When LaMgPt$_2$Ge$_2$ (P$\bar{3}$m1, trigonal) is calculated with DFT-r2SCAN, the mean ε2 over 800–2500 nm (interband only, no Drude term) is 22. When Zr$_3$Ir$_4$Ge$_2$Si$_2$ (Immm, orthorhombic) is calculated with DFT-r2SCAN, the mean ε2 over 800–2500 nm (interband only, no Drude term) is 21. We ran DFT-r2SCAN on Hf$_2$MnIr (P4/mmm, tetragonal) and found that its mean ε2 over 800–2500 nm (interband only, no Drude term) is 16. We ran DFT-r2SCAN on Ti$_2$RuB$_2$ (P4/mbm, tetragonal) and found that its mean ε2 over 800–2500 nm (interband only, no Drude term) is 36. We ran DFT-r2SCAN on Er$_2$RhSi$_3$ (P6$_3$/mmc, hexagonal) and found that its mean ε2 over 800–2500 nm (interband only, no Drude term) is 23. We ran DFT-r2SCAN on NbRhPt4 (C2/m) and found that its mean ε2 over 800–2500 nm (interband only, no Drude term) is 65. We ran DFT-r2SCAN on YZr$_3$Zn$_4$ (R$\bar{3}$m, rhombohedral) and found that its mean ε2 over 800–2500 nm (interband only, no Drude term) is 28. We ran DFT-r2SCAN on Nb12Ga3Sn (Pmmm) and found that its mean ε2 over 800–2500 nm (interband only, no Drude term) is 48. We ran DFT-r2SCAN on WRuRhIr (Pmmm, orthorhombic) and found that its mean ε2 over 800–2500 nm (interband only, no Drude term) is 53. We ran DFT-r2SCAN on Pd2AuIn (Pmma) and found that its mean ε2 over 800–2500 nm (interband only, no Drude term) is 27. When Hf$_5$In$_3$ (P4/mmm, tetragonal) is calculated with DFT-r2SCAN, the mean ε2 over 800–2500 nm (interband only, no Drude term) is 23. When Pt$_6$Cu$_5$Si (Immm, orthorhombic) is calculated with DFT-r2SCAN, the mean ε2 over 800–2500 nm (interband only, no Drude term) is 27. When Pt$_8$Cu$_2$Sn (C2/m, monoclinic) is calculated with DFT-r2SCAN, the mean ε2 over 800–2500 nm (interband only, no Drude term) is 66. When Sc$_7$In$_3$N$_2$ (Cmmm, orthorhombic) is calculated with DFT-r2SCAN, the mean ε2 over 800–2500 nm (interband only, no Drude term) is 17. When TiPd$_8$In$_2$ (C2/m, monoclinic) is calculated with DFT-r2SCAN, the mean ε2 over 800–2500 nm (interband only, no Drude term) is 48. When Sc6MnP2 (P-62m) is calculated with DFT-r2SCAN, the mean ε2 over 800–2500 nm (interband only, no Drude term) is 30. When CaY$_2$GeC (P4/mmm, tetragonal) is calculated with DFT-r2SCAN, the mean ε2 over 800–2500 nm (interband only, no Drude term) is 13. We ran DFT-r2SCAN on YAgIn (P$\bar{6}$2m, hexagonal) and found that its mean ε2 over 800–2500 nm (interband only, no Drude term) is 35. When EuYRh$_2$B$_2$N$_2$ (P4mm, tetragonal) is calculated with DFT-r2SCAN, the mean ε2 over 800–2500 nm (interband only, no Drude term) is 18. We ran DFT-r2SCAN on Y2Ni3Si (P63/mmc) and found that its mean ε2 over 800–2500 nm (interband only, no Drude term) is 37. When MgCu$_4$Zn$_8$ (I4/mmm, tetragonal) is calculated with DFT-r2SCAN, the mean ε2 over 800–2500 nm (interband only, no Drude term) is 81. When CoGa$_4$Al (I4/mcm, tetragonal) is calculated with DFT-r2SCAN, the mean ε2 over 800–2500 nm (interband only, no Drude term) is 31. We ran DFT-r2SCAN on anti-CdI2-type Ti$_2$O and found that its mean ε2 over 800–2500 nm (interband only, no Drude term) is 25. We ran DFT-r2SCAN on Ir$_2$AuB$_2$ (I4/mmm, tetragonal) and found that its mean ε2 over 800–2500 nm (interband only, no Drude term) is 22.